compound, symmetry, system, method, remark, result
bare wurtzite ZnO(10-10), -, "ordered monolayer of the thiol C8H18S (R-SH → RS* + H*, R = octyl, H* on a surface anion), molecules packed at 3.98 per nm², 2 to a cell", optB88-vdW on rev-vdW-DF2 geometries, this kind of calculation missed its lab check; such changes were mostly too negative, "work function shift ΔΦ on coating (vacuum-level step, excluding band bending) -0.77 eV"
α-quartz SiO2, P3221, "Ga on Si's site next to N on O's site, charge 0, spin 1, about C1 symmetry, nucleus: O with 2 Si at 1.59 to 1.62 Å, 2.67 Å from the atom with the most spin", PBEsol on HSE06 geometries, -, "a_iso(¹⁷O) 0.31 MHz; axial component of the ¹⁷O hyperfine tensor, (A∥ − A_iso)/2 -3.93 MHz; ¹⁷O quadrupole coupling constant -4.87 MHz; integrated spin magnetization in the atom's Voronoi volume 0.053 electrons"